Task: estimate the DFT (LDA) result for Fe2NiPt (No. 123).
Answer: density of states N(E) averaged over approximately EF ± 0.4 eV 0.876 states/eV per atom, spin polarisation in the vicinity of the Fermi level -20.95 % and highest spin moment of any atom 2.694 Bohr magnetons

Q: What does DFT-r2SCAN give for a thin film exposing the (110) face of NiSe (nickel(II) selenide) (about 9 Å thick)?
A: The computed Eg is 0.00 eV.

Task: estimate the r2SCAN+D3(BJ)-ATM result for a V_Cu^{0} center (next to 12 Cu) in Cu7In (No. 225) (32-atom cell).
Answer: density of states N(E) averaged over approximately EF ± 0.4 eV 0.271 states/eV per atom

Task: estimate the v2-sregTM result for a V_N^{0} center (site 2 of 3) in Hf6NbC4N3 (No. 8) (42-atom cell).
Answer: density of states N(E) averaged over approximately EF ± 0.4 eV 0.212 states/eV per atom

Q: What does DFT-PBEsol give for a V_Mo^{0} center in Ta3W4Mo (No. 146) (32-atom cell)?
A: The density of states N(E) averaged over approximately EF ± 0.4 eV is 0.785 states/eV per atom.

Task: estimate the PET-OMat-S (machine-learned potential) result for RhPtGe2 (No. 31).
Answer: volume 16.2 Å³/atom

Q: What does DFT-r2SCAN give for a F_S center (next to 1 Mg, 1 Sc and 2 Ti) in MgScTiS4 (No. 74) (6.25% F)?
A: The cell parameter a is 7.426 Å, the b lattice parameter is 7.502 Å, the lattice parameter c is 10.37 Å, the average of the 4 shortest interatomic distances from the doping site is 2.684 Å and the volume change per atom is -0.740 %.

Q: What does HISS give for the ZrTa3Ga2 (110) surface (No. 42) (8.9 Å film)?
A: The density of states N(E) averaged over approximately EF ± 0.2 eV is 0.542 states/eV per atom.

Q: What does r2SCAN+D3(BJ) give for a C_i^{0} center in BaZnBiSb (No. 12) (32-atom cell)?
A: The density of states N(E) averaged over approximately EF ± 0.4 eV is 0.209 states/eV per atom.

Q: What does HISS give for a Co_In^{0} center (next to 1 Co, 4 Hf, 5 In and 2 Zr) in Hf2Zr2Co2In5 (No. 10) (33-atom cell) (remark: doubtful: the cells may be in different spin or electronic states, so their differences needn't come from the stated change)?
A: The density of states N(E) averaged over approximately EF ± 0.4 eV is 0.334 states/eV per atom.

Task: estimate the SevenNet-0 (machine-learned potential) result for Zn7S5Te2 (Cm).
Answer: formation energy from the elements -0.67 eV atom⁻¹

Task: estimate the r2SCAN+SOC result for a V_As^{0} center (site 3 of 3) in Ga7As6Sb (No. 119) (28-atom cell, from the pure elements) (remark: doubtful: it includes the strain energy of another functional's geometry).
Answer: energy of formation 3.28 eV